Simulation summary

GeSi3 [P-4m2], Ca on Ge's site, an ordered alloy by DFT-HSE06 (remark: this charge state isn't settled) -> dNN(Ca–Si) at q = -2 2.81 Å, off-center distance of the Ca dopant, charge state -2 1.00 Å
4H-SiC, Ca-for-C substitution (Ca_C), substitutional site 2b, coordination number 4 with Si ligands, mean bond length at the site 1.88 Å by DD-RSH-CAM -> dNN(Ca–Si) at q = +4 2.41 Å, off-center distance of the Ca dopant, charge state +4 1.09 Å, dNN(Ca–Si) at q = +3 2.41 Å, off-center distance of the Ca dopant, charge state +3 0.99 Å, dNN(Ca–Si) at q = +2 2.40 Å, off-center distance of the Ca dopant, charge state +2 0.99 Å
Si, Ca on a lattice site (Ca_Si) by DD-RSH-CAM -> dNN(Ca–Si) at q = -2 2.74 Å, off-center distance of the Ca dopant, charge state -2 1.08 Å
zincblende GeSi, Ca-for-Ge substitution (Ca_Ge) by DFT-HSE06 -> dNN(Ca–Si) at q = 0 2.74 Å, off-center distance of the Ca dopant, charge state 0 1.22 Å, dNN(Ca–Si) at q = -1 2.75 Å, off-center distance of the Ca dopant, charge state -1 1.16 Å, dNN(Ca–Si) at q = -2 2.77 Å, off-center distance of the Ca dopant, charge state -2 1.14 Å